According to r2SCAN, Zr₂Ni₂Li (space group P4/mbm) has a density of states within about 0.4 eV of the Fermi energy of 0.714 states/eV per atom.
According to r2SCAN, a Ga atom occupying an In lattice site in Cu₂InMnSe₄ (space group I4̄2m) (1 out of 4) has a density of states within about 0.4 eV of the Fermi energy of 0.401 states/eV per atom, a spin polarisation of the electronic states near the Fermi level of 58.45 %, a cell spin magnetic moment of 16 μ_B and a maximum site-projected spin moment of 4.242 μ_B.
According to HSE06, a Co atom occupying an Ir lattice site in Ca₃Ir₄Si₄ (space group I4̄2m) (1 out of 12) has a density of states within about 0.4 eV of the Fermi energy of 0.346 states/eV per atom.
According to HSE06, P substituting for Te in InTeS (space group Cmcm) (1 in 12) has a density of states within about 0.4 eV of the Fermi energy of 0.116 states/eV per atom.
At the HSE06 level, a neutral vacant Ni site in TiNiSi₄ (space group C2/m) (periodic cell with 36 atoms) shows a density of states within about 0.4 eV of the Fermi energy of 0.267 states/eV per atom.
According to PBEsol, a neutral W vacancy (site 2 of 3) in Ti2W3C2N3 (space group P3m1) (40-atom cell) (remark: doubtful: the average over energy may be far from the value at the Fermi level itself, and can even change the other way) has a density of states within about 0.4 eV of the Fermi energy of 0.404 states/eV per atom.
At the PBEsol level, an As atom occupying a Si lattice site in ZrCoSiGe (space group R3m) (25% As substitution) shows a density of states within about 0.4 eV of the Fermi energy of 0.526 states/eV per atom.
At the SCAN level, a neutral vacant vanadium site (site 1 of 3) in TiV₃In₂C₂ (space group P3m1) (periodic cell with 32 atoms) shows a density of states within about 0.4 eV of the Fermi energy of 0.572 states/eV per atom.
At the PBEsol level, Ti₃MoWRh (space group I4/mmm) shows a density of states within about 0.4 eV of the Fermi energy of 0.974 states/eV per atom and a ΔH_mix relative to Ti₃Mo₂Rh (P4/mmm) and Ti₃W₂Rh (P4/mmm) of 2.879 meV per atom.
At the PBEsol level, a neutral vacant Sr site in SrYPb₆ (space group Fm3̄m) (periodic cell with 32 atoms) shows a density of states within about 0.4 eV of the Fermi energy of 0.466 states/eV per atom.
According to BEEF-vdW, La3Ag2NiGa2Sn (space group Amm2) has a density of states within about 0.4 eV of the Fermi energy of 0.737 states/eV per atom.
According to r2SCAN+rVV10, an O atom occupying a N lattice site (site 5 of 6) in Hf₃Zr₂TaN₆ (space group P3m1) (1 out of 24) has a density of states within about 0.4 eV of the Fermi energy of 0.273 states/eV per atom.
According to PBEsol, Ag substituting for Au (8-fold site) in Ba3LaAu4 (space group P4/mmm) (1 in 16) has a density of states within about 0.4 eV of the Fermi energy of 0.735 states/eV per atom.
At the MS-PBEl level, a neutral Mg antisite on the Pt site (next to 4 Al and 8 Pt) in MgPt₆Al (space group P4/mmm) (periodic cell with 32 atoms) shows a density of states within about 0.4 eV of the Fermi energy of 0.605 states/eV per atom.
According to PBEsol, a Pt atom occupying a Rh lattice site (next to 8 Al and 6 Ni) in RhNiAl₂ (space group P4/mmm) (16.7% Pt substitution) has a density of states within about 0.4 eV of the Fermi energy of 0.518 states/eV per atom.
At the r2SCAN level, a Be atom occupying a Cr lattice site in α-TiCr₂ (1 out of 16) shows a density of states within about 0.4 eV of the Fermi energy of 0.772 states/eV per atom.
According to PBEsol, an As atom occupying a N lattice site (next to 4 Al) in Ga₂Al₃N₄P (space group I4̄m2) (12.5% As substitution) has a density of states within about 0.4 eV of the Fermi energy of 0.062 states/eV per atom.
According to MS-PBEl, a neutral S vacancy (site 1 of 2) in TiMo3S2Se6 (space group P3m1) (48-atom cell) has a density of states within about 0.4 eV of the Fermi energy of 0.166 states/eV per atom.
According to HSE06, a neutral Ca antisite on the Zn site in CaLaZn (space group I4mm) (periodic cell with 27 atoms) has a density of states within about 0.4 eV of the Fermi energy of 0.810 states/eV per atom.
At the r2SCAN level, LaCo₂SiP (space group I4mm) shows a density of states within about 0.4 eV of the Fermi energy of 0.543 states/eV per atom, a spin polarisation of the electronic states near the Fermi level of 9.46 % and a maximum site-projected spin moment of 0.848 μ_B.
At the PBEsol level, a neutral B interstitial in Sr2Mg3GaSn4 (space group P-4m2) (30-atom cell) shows a density of states within about 0.4 eV of the Fermi energy of 0.321 states/eV per atom.
At the BEEF-vdW level, MgTiAuAg (space group F-43m) shows a density of states within about 0.4 eV of the Fermi energy of 0.652 states/eV per atom.
According to PBEsol, Ge substituting for Al (14-fold site) in V2Al3 (space group C2/m) (16.7% Ge) (remark: doubtful: the average over energy may be far from the value at the Fermi level itself, and can even change the other way) has a density of states within about 0.4 eV of the Fermi energy of 0.514 states/eV per atom.
According to PBEsol, Pd2AsTe (space group P21/c) has a density of states within about 0.4 eV of the Fermi energy of 0.474 states/eV per atom.
According to r2SCAN, a neutral In-on-Ru antisite (next to 4 In, 6 Ru and 4 Zr) in Zr2Ru3In (space group P4/mmm) (24-atom cell) has a density of states within about 0.4 eV of the Fermi energy of 0.300 states/eV per atom.
At the r2SCAN level, Sb substituting for Ge in ScZnGe (space group P63/mmc) (1 in 12) shows a density of states within about 0.4 eV of the Fermi energy of 0.254 states/eV per atom.
According to r2SCAN+D3(BJ), a neutral vacant La site (site 4 of 5) in La₁₂Y₃In (space group P4/mmm) (periodic cell with 32 atoms) has a density of states within about 0.4 eV of the Fermi energy of 1.347 states/eV per atom.
At the HSE06 level, a neutral vacant Al site in Zr₆RhAl₂ (space group P6̄2m) (periodic cell with 27 atoms) shows a density of states within about 0.4 eV of the Fermi energy of 0.810 states/eV per atom.
At the PBEsol level, a neutral vacant Zn site (site 3 of 5) in La₂Zn₇Ga (space group P4̄m2) (periodic cell with 30 atoms) shows a density of states within about 0.4 eV of the Fermi energy of 0.588 states/eV per atom.
According to PBEsol, a neutral vacant Ti site (site 3 of 3) in HfTi₃C₂Si₂ (space group Pm) (periodic cell with 32 atoms) has a density of states within about 0.4 eV of the Fermi energy of 0.430 states/eV per atom.
At the SOGGA level, Au substituting for Cu (next to 2 Cu, 6 Ni and 4 Sn) in Ni3Cu3Sn2 (space group Pmmm) (1 in 12) shows a density of states within about 0.4 eV of the Fermi energy of 0.536 states/eV per atom.
According to r2SCAN, YRh₄NiGa₂ (space group P4/mmm) has a density of states within about 0.4 eV of the Fermi energy of 0.455 states/eV per atom, a spin polarisation of the electronic states near the Fermi level of -43.07 % and a maximum site-projected spin moment of 1.008 μ_B.